DFT results

Within GGA-PBEsol, a substitutional N impurity at the O site (site 1 of 3) in rhombohedral Mg$_{4}$CoO$_{5}$ in R$\bar{3}$m, no. 166 (20% N-doped) (remark: doubtful: the average over energy may be far from the value at the Fermi level itself, and can even change the other way) is found to have an electronic density of states near the Fermi level (within about 0.4 eV) of 0.022 states/eV per atom.